Computed values

Q: What does DFT-r2SCAN give for an O atom (bonded to 2 Ga and 1 Zn; 3.14 Å from the defect) at an O vacancy holding one H (charge +1; as H on metal; the missing O was bonded to 1 Ga and 2 Zn; nearest metals Zn at 1.8 Å, Zn at 2.6 Å, Ga at 3.5 Å, Zn at 3.6 Å and Zn at 3.6 Å) in amorphous InGaZnO4 (remark: such values missed their lab check; a learned potential made the glass; includes a lasting rearrangement of the glass)?
A: The ¹⁷O quadrupolar coupling constant C_Q is 4.64 MHz and the electric-field-gradient (EFG) asymmetry η is 0.72.